| Formula | Case | Theory | Remark | Average bond distance of surface oxygen coordinated by 1 cation [Å] | Average Bader charge of surface O bonded to 1 cation [e] | Mean bond distance from surface O to its 2 nearest-neighbor cations [Å] | Average q_Bader of surface O bound to 2 cations [e] | Mean bond distance from surface O to its 3 nearest-neighbor cations [Å] | Average q_Bader of surface O bound to 3 cations [e] |
|---|---|---|---|---|---|---|---|---|---|
| freestanding ZrO2 membrane with (101) faces and 3 cation layers, derived from the monoclinic P21/c polymorph | no adsorbates | r2SCAN+rVV10 | not checked against measurements; it may have no barrier to the lower form; only metastable | 1.79 | -1.15 | 1.98 | -1.25 | 2.13 | -1.31 |